Calculated properties

compound  symmetry  case  method  remark  result
Ba2N2Br  C2/c  -  DFT-HSE06  -  DOS within ~0.2 eV of EF 0.155 states/eV per atom; G_Hill 19.45 GPa; isotropic Young's modulus in the Voigt–Reuss–Hill (VRH) scheme 49.37 GPa; Poisson's ratio νH in the Hill approximation 0.269; longitudinal wave speed cL in a polycrystal 3.490 km/s; polycrystalline transverse sound velocity 1.961 km/s
Cu2PtIn  I4/mmm  -  SG4  -  DOS within ~0.2 eV of EF 0.344 states/eV per atom; Fermi-surface average of vF 9.966 10⁵ m/s
In2SnBi2  C2/m  -0.5% (100) biaxial strain  DFT-r2SCAN  doubtful  DOS within ~0.2 eV of EF 0.421 states/eV per atom; strain energy 0.301 meV atom⁻¹
Hf4RhGa  P4/mmm  -  DFT-HSE06  -  DOS within ~0.2 eV of EF 0.402 states/eV per atom
Au2Br3Cl  Pm  under 8 GPa  DFT (LDA)  -  DOS within ~0.2 eV of EF 0.446 states/eV per atom
W2V2CN3  Cmmm  on the lattice of Ti2V2CN3  DFT (LDA)  -  DOS within ~0.2 eV of EF 0.638 states/eV per atom
TiTa4Mo  C2/m  [100] axis strained uniaxially by +1.5%  WC  -  DOS within ~0.2 eV of EF 1.348 states/eV per atom
AuInSb  P3m1  -  HSEsol+SOC  -  DOS within ~0.2 eV of EF 0.416 states/eV per atom; Fermi-surface average of vF 11.45 10⁵ m/s
2H-NbSe2  P63/mmc  under biaxial strain of +4.5% in the (0001) plane, other dimensions fixed  rVV10  -  DOS within ~0.2 eV of EF 1.151 states/eV per atom; strain energy 47.70 meV atom⁻¹; average of the two in-plane principal stresses (tension taken as positive) 6.630 GPa
CuMgPtSb  F-43m  -  DFT-r2SCAN  -  DOS within ~0.2 eV of EF 0.246 states/eV per atom; Fermi-surface average of vF 6.427 10⁵ m/s
V5Ag  Cmmm  -  DFT-r2SCAN  -  DOS within ~0.2 eV of EF 0.884 states/eV per atom
NbVAu2  P4/mmm  -0.75% biaxial strain in the (110) plane  rSCAN  -  DOS within ~0.2 eV of EF 1.046 states/eV per atom; Fermi-surface average of vF 3.448 10⁵ m/s
α-Sr2VO4  -  +2.4% (100) biaxial strain  PBEsol+SOC  -  DOS within ~0.2 eV of EF 0.320 states/eV per atom; maximum site-projected spin moment 0.759 μB; max. abs. orbital moment on a single atom 0.022 μB
HfTiAl2  P4/mmm  -  r2SCAN+rVV10  -  DOS within ~0.2 eV of EF 0.721 states/eV per atom; Fermi-surface average of vF 4.574 10⁵ m/s
Zr2TaSiC4  P3m1  -  rev-vdW-DF2  -  DOS within ~0.2 eV of EF 0.387 states/eV per atom
Zr2P2O  C2/m  -  vdW-DF-cx  doubtful: the result may owe much to the strain of another method's geometry  DOS within ~0.2 eV of EF 0.179 states/eV per atom
VW2C2N  Amm2  in the NbW2C2N lattice  vdW-DF-cx  -  DOS within ~0.2 eV of EF 0.157 states/eV per atom
MgNi2Al  P63/mmc  -  DFT-PBEsol  -  DOS within ~0.2 eV of EF 0.575 states/eV per atom; G_Hill 53.14 GPa; isotropic Young's modulus in the Voigt–Reuss–Hill (VRH) scheme 136.7 GPa; C11 218.0 GPa; C12 91.60 GPa; C13 58.62 GPa
Zr2Ta2C3Si  Imm2  -  BEEF-vdW  -  DOS within ~0.2 eV of EF 0.283 states/eV per atom
Sr2NaLaIr  P4/mmm  in the Sr2CaLaIr lattice  HISS  -  DOS within ~0.2 eV of EF 0.507 states/eV per atom
CdAg6Al  P-6m2  -  DFT-PBEsol  -  DOS within ~0.2 eV of EF 0.324 states/eV per atom
Pd2Tl3  P-3m1  -0.8% biaxial strain in the (10-10) plane  DFT-HSE06  -  DOS within ~0.2 eV of EF 0.239 states/eV per atom; strain energy 0.800 meV atom⁻¹; average of the two in-plane principal stresses (tension taken as positive) -0.774 GPa
SnPbGe3Si3  Pm  -  PBEsol+SOC  -  DOS within ~0.2 eV of EF 0.072 states/eV per atom
InGa3AsBi3  R3m  in the InGa3AsSb3 lattice  OFR2  -  DOS within ~0.2 eV of EF 0.105 states/eV per atom
Sr2Au2CoO2S2  I4/mmm  -  DFT-HSE06  -  DOS within ~0.2 eV of EF 0.023 states/eV per atom; spin polarization near the Fermi level 31.00 %; maximum site-projected spin moment 2.623 μB
CuAgHgSnSe2Te2  C2  under biaxial strain of +1.6% in the (010) plane, other dimensions fixed  DFT-PBEsol  -  DOS within ~0.2 eV of EF 0.114 states/eV per atom; strain energy 4.872 meV atom⁻¹; average of the two in-plane principal stresses (tension taken as positive) 1.647 GPa
TaGa2Al  I-4m2  -  DFT-PBEsol  -  DOS within ~0.2 eV of EF 0.156 states/eV per atom; Fermi-surface average of vF 3.865 10⁵ m/s; G_Hill 100.8 GPa; isotropic Young's modulus in the Voigt–Reuss–Hill (VRH) scheme 245.2 GPa; C11 261.8 GPa; C12 118.2 GPa
KAg2Sb  Fm-3m  on the lattice of KNa2Sb  AM05  -  DOS within ~0.2 eV of EF 0.219 states/eV per atom; Fermi-surface average of vF 5.815 10⁵ m/s
NbTi3C2  Pm  -  DFT-PBEsol  -  DOS within ~0.2 eV of EF 0.683 states/eV per atom; G_Hill 53.78 GPa; isotropic Young's modulus in the Voigt–Reuss–Hill (VRH) scheme 145.6 GPa; unscreened plasma energy averaged over polarisation directions 3.943 eV; product of resistivity and electron mean free path, averaged over directions 11.46 10⁻¹⁶ Ω m²; Poisson's ratio νH in the Hill approximation 0.354
BaPd3Au2  P6/mmm  -  SCAN  -  DOS within ~0.2 eV of EF 0.657 states/eV per atom
Hf2CS  R3m  -  OFR2  doubtful: the average over energy may be far from the value at the Fermi level itself, and can even change the other way  DOS within ~0.2 eV of EF 0.108 states/eV per atom
Sc2Ru3Ir  R-3m  -  WC  -  DOS within ~0.2 eV of EF 0.878 states/eV per atom